InAlO3 (R3c), -2% biaxial strain in the (0001) plane | PET-OMat-S (machine-learned potential) | strain energy 11.68 meV/atom | average in-plane stress (σ_xx + σ_yy)/2 (tensile > 0) -9.142 GPa
WTeMo2O12 (Imm2) | r2SCAN meta-GGA | calculated band-gap energy 1.43 eV
potassium manganese chloride (K6MnCl8) (Fm-3m) | PBE+U | total magnetic moment per atom 0.33 μB/atom
Au3CdPb (P3m1), -0.5% uniaxial strain along [11-20] | DFT (PBEsol) | a 4.615 angstrom | c-axis length 5.858 angstrom | theoretical density 14.06 g/cm^3 | average nearest-neighbor distance ⟨d_NN⟩ 2.816 angstrom | minimum first-shell coordination distance d_min of Pb 2.853 angstrom | maximum first-shell bond length around lead 3.468 angstrom
Hf3SiO4 (Imm2) | DFT (PBE) | calculated band-gap energy 0.00 eV
berthierite (FeSb2S4), uniaxially strained by -0.8% along [100] | r2SCAN meta-GGA (remark: doubtful) | strain energy 0.263 meV/atom | uniaxial normal stress (compression negative) -0.509 GPa
RuGeS4 (Cmmm), 2.5 GPa | MACE-MPA-0 (machine-learned potential) | average volume per atom 18.3 Å³/atom
ordered Si0.5Ge0.5 (P-6m2), uniaxially strained by +2% along [11-20] | PET-OMat-S (machine-learned potential) | lowest ω_opt(Γ) (< 0 if imaginary) 74.68 cm-1
ordered Hf0.25Ti0.75Si (Pm), uniaxially strained by -4.5% along [100] | DFT (PBEsol) | maximum first-shell bond length around hafnium 2.785 angstrom | avg. transverse strain ε_T 1.198 %
ordered Sn0.5Ge3.5Pb3 (C2) | PET-OMat-S (machine-learned potential) | average volume per atom 32.9 Å³/atom
hafnium niobium nitride (HfNb2N3) (P-3m1) | DFT (PBEsol) | N(E) within ~0.2 eV of E_F 0.420 states/eV per atom
niobium molybdenum nitride (NbMoN2) (P-6m2), 5 GPa | DFT (PBEsol) | ΔV/V -1.391 %